Calculated properties

According to r2SCAN on HSE06 geometries, rhenium at the zinc position in wurtzite zinc oxide (charge +3, spin 1, about C3v symmetry, nucleus: Zn with 4 O at 1.95 to 2.09 Å, 3.46 Å from the atom with the most spin, mean of 3 alike) has a quadrupole coupling eQVzz/h of ⁶⁷Zn of 16.6 MHz and a net spin on the atom (in its Voronoi cell) of 0.008 electrons.
At the r2SCAN on HSE06 geometries level, tungsten at the indium position adjacent to a zinc-on-gallium antisite in monoclinic IGZO (InGaZnO4) (space group P2/m) (Ga and Zn ordered in rows, charge 0, spin 1, on the In site with 6 O at a mean 2.19 Å, about Cs symmetry, nucleus: Zn with 4 O at 1.97 to 2.07 Å, part of the defect, 3.62 Å from the atom with the most spin) (remark: sensitive to the k-mesh) shows a quadrupole coupling eQVzz/h of ⁶⁷Zn of 7.94 MHz and a net spin on the atom (in its Voronoi cell) of 0.002 electrons.